First-principles data

Formula	Case	Method	Remark	log10 of the frequency factor for reaction of the adsorbed molecule in s⁻¹ at 250 °C	log10(k/s⁻¹) from the adsorbed state at 250 °C
clean W(110) surface	reaction Hf(NMe2)4 → Hf(NMe2)3* + NMe2* (Hf(NMe2)4 = tetrakis(dimethylamido)hafnium) at a full inhibitor layer of butanethiol (bound by BuSH → C4H9S* + ½ H2; 6.1 per nm²), less one molecule per cell,, 1.48 nm² surface unit cell, gas-phase pressure of 10 Pa	transition-state theory on r2SCAN+rVV10	not checked against measurements; from a constrained structure, not a true saddle; the reference layer relaxed to a lower form; with estimated vibrations	8.2	-44.5
clean Cu(111) surface	reaction Ru(C6H6)(chd) → Ru(chd)* + C6H6* (Ru(C6H6)(chd) = (benzene)(1,3-cyclohexadiene)ruthenium), 0.88 nm² surface unit cell, gas-phase pressure of 10 Pa	transition-state theory on r2SCAN+rVV10	this method missed its lab check on sticking probabilities; from a constrained structure, not a true saddle; with estimated vibrations	12.6	-3.5